Calculated properties

r2SCAN meta-GGA gives one impact of a neutral 25 eV O atom on reconstructed β-Si3N4(0001) surface, free of adsorbates (0 K slab, normal-incidence trajectory whose line lies 1.78 Å from N 0.8 Å under the top and 0.46 Å from Si 1.9 Å under the top, taken at the projectile's force maximum) (remark: not checked against measurements; one trajectory, not a mean) a potential energy (relative to the slab at rest and the projectile far away) of 16.22 eV.

RPBE//r2SCAN+rVV10 gives the reaction PH2* → PH* + H* (decomposition of an adsorbed fragment; the group's H moves to a surface Ge atom that is two bonds from its site, and its P atom bonds to a surface Ge atom that is two bonds from its site) at the two atoms of one dimer (Ge-PH2 and Ge-H) on otherwise clean Ge (001)-2×1 surface with +1.5% in-plane lattice strain (in-plane supercell area 2.64 nm²) (remark: not checked against measurements) a reaction energy (to the product, at the best site found) of 0.18 eV.

HSE06 hybrid DFT gives boron-site manganese (MnB) in BN (No. 216) (charge +1, spin 1/2, about D2d symmetry, nucleus: B with 4 N at 1.56 Å, 5.12 Å from the atom with the most spin, mean of 4 alike) a quadrupole coupling eQVzz/h of ¹¹B of -0.09 MHz and a net spin on the atom (in its Voronoi cell) of 0.000 electrons.

HSE06 hybrid DFT gives P on Si's site next to interstitial H in HfSiO4 (I41/amd) (charge -1, spin 1/2, about C1 symmetry, nucleus: O with 1 P at 1.78 Å and 2 Hf at 2.09 to 2.23 Å, 1.78 Å from the atom with the most spin) (remark: this charge is never the stable one) a net p spin on the atom (in its PAW sphere) of 0.056 electrons.

r2SCAN meta-GGA gives CoAl (Pm-3m) (in compression along [100], other stresses relaxed) (remark: run without spin, though a magnetic state lies lower at the highest stress; past the first instability in r2SCAN) a strain energy (at 8% compressive strain) of 83.9 meV/atom, a strain energy (at 10% compressive strain) of 138.5 meV/atom, a strain energy (at 12% compressive strain) of 211.4 meV/atom, a strain energy (at 14% compressive strain) of 305.3 meV/atom, a strain energy (at 16% compressive strain) of 423.3 meV/atom and a strain energy (at 18% compressive strain) of 569.2 meV/atom.

HSE06 hybrid DFT predicts that strontium-site sodium next to strontium-site sodium (NaSr–NaSr) in tetragonal SrTiO3 (charge -1, spin 1/2, about C1 symmetry, nucleus: Sr with 12 O at 2.59 to 2.93 Å, 2.79 Å from the atom with the most spin) (remark: this charge is never the stable one; some of the distortion may be the host's own; the isotropic part lacks core polarization) has a principal ⁸⁷Sr hyperfine value (smallest in size) of 2.59 MHz, a principal ⁸⁷Sr hyperfine value (middle in size) of 2.93 MHz and a principal ⁸⁷Sr hyperfine value (largest in size) of 3.09 MHz.

HISS predicts that an As dangling bond (backed by one As, one Ga and one In) with added O near the interface of Al2O3 on As-terminated In0.5Ga0.5As(001) (0.9 Å inside the In0.5Ga0.5As from interface 1, where its top As-terminated (001) surface meets Al2O3) (remark: one site in one model; a metastable level in HSE06; a lower structure may be missing; the passivant also bonds to other atoms; the passivant doesn't stay bonded at the defect; the defect moves or rebonds away from this site; the same calculation in HSE06 missed its lab check) has a transition level above valence band of In0.5Ga0.5As (-1/-2) of 0.52 eV.

r2SCAN on r2SCAN+rVV10 geometries gives the reaction Si-O + HCl → Si-Cl + H-O of one molecule with one Si-O bond in densified amorphous SiO2 (at one 1.65 Å bond picked for a low transition state, with the attacked Si bonded to 4 O, and the leaving O to 2 Si at an angle of 116° to the bond) (remark: not checked against measurements; the glass is a bond-switching model) an energy of the molecule beside the bond before it reacts (relative to the free gas and the empty glass) of -0.13 eV.

B3LYP-D4/C-PCM with no outer waters predicts that [VO(NO3)(H2O)4]+ in aqueous media (distorted octahedral, doublet, ligand bound by 1 O; ligand, in any protonation state: nitrate) has a bond length from V to the ligand's O of 2.021 Å, a bond length from V to oxo of 1.575 Å, a shortest bond length from V to water of 2.038 Å and a longest bond length from V to water of 2.250 Å.

r2SCAN meta-GGA gives an In atom (bonded to 5 O; 3.57 Å from the defect) at an O vacancy (charge +2; the missing O was bonded to 3 In and 1 Ga; nearest metals Ga at 2.3 Å, In at 2.6 Å, In at 2.6 Å, In at 2.6 Å and Zn at 2.7 Å) in amorphous multicomponent oxide with In, Ga and Zn cations in a mole ratio of 4:1:1 (remark: such values missed their lab check, which had only other elements; a learned potential made the glass) a quadrupole coupling C_Q of ¹¹⁵In of 187 MHz and a field-gradient asymmetry η of 0.84.

r2SCAN on HSE06 geometries gives Ca on Hf's site next to interstitial H in monoclinic HfO2 (P21/c) (charge 0, spin 1/2, about C1 symmetry, nucleus: H with 1 O at 0.99 Å, 1 Ca at 2.18 Å and 1 Hf at 2.43 Å, part of the defect, 2.99 Å from the atom with the most spin) (remark: this charge is never the stable one) an isotropic ¹H hyperfine coupling a of -0.60 MHz, an axial ¹H hyperfine coupling b (A∥ = a + 2b) of 1.92 MHz and a net spin on the atom (in its Voronoi cell) of 0.000 electrons.

r2SCAN meta-GGA predicts that polar orthorhombic (Pca21) Hf0.5Zr0.5O2 with Ta on 12.5% of the cation sites and N on 6.25% of the anion sites (cell relaxed to zero stress, single Hf14Zr14Ta4O60N4 SQS, lowest-energy polarization inversion path found with no imposed uniformity, 32 f.u.) (remark: not checked against measurements) has a switching barrier of 58.9 meV per formula unit.

r2SCAN + Landauer transport gives the cobalt-containing Σ = 3 (111)[1-10] symmetrical tilt (coherent twin) boundary in face-centred cubic Ir (replacing Ir, 3.12 solute atoms per nm²) (remark: this method missed its lab check on pure metals' clean boundaries; what a magnetic solute adds depends strongly on the functional; may not be converged) a specific resistance of one spin channel alone (spin up) of 0.601 fΩ m² and a specific resistance of one spin channel alone (spin down) of 0.398 fΩ m².

r2SCAN meta-GGA predicts that an In atom (with a share of the trapped electrons; neighbours O at 2.11, 2.13, 2.18, 2.42 and 2.43 Å; nearest metal Ga at 2.63 Å; 3.1 Å from the defect) at interstitial H (charge -1; as a hydroxyl; nearest metals Ga at 2.5 Å, Ga at 2.5 Å, Ga at 2.6 Å, Ga at 2.6 Å and Ga at 2.9 Å) in amorphous oxide of In and Ga in the atomic ratio 1:5 (remark: such values missed their lab check, which had only other elements; a learned potential made the glass; metals trap two of the electrons, and in HSE06 such forms are almost never as stable as charge +1; includes a lasting rearrangement of the glass) has a quadrupole coupling C_Q of ¹¹⁵In of 360 MHz and a field-gradient asymmetry η of 0.53.

HSE06 ΔSCF on r2SCAN+rVV10 geometries gives a C atom (in C2H3O2; bonded to 3 H and C) of reacted acetic acid (split into C2H3O2 (on C and Si) and H (on C)) on bare 4H-SiC(11-20) (coverage 0.93 per nm²) (remark: other products may be lower) a core-level C 1s binding energy (from the vacuum level of the adsorbate-free surface, calibrated to one measured line) of 289.78 eV and a core-level C 1s binding-energy shift (relative to the substrate's own line) of 1.88 eV.

RPBE predicts that Mg at the coincidence interface of Ru(0001) with Ta-terminated WC-type TaN(0001) (one solute atom per 1.01 nm², matched at 16:13 surface cells, rotated by 13.9°, TaN strained by 2.2% and 2.2%) (remark: the same calculation in r2SCAN missed its lab check; an idealized interface, with no sites tried inside the TaN; the conductor would break within itself first) has a Rice-Wang change in the work of separation per solute atom (negative if embrittling) (solute on the TaN fracture surface) of -1.11 eV.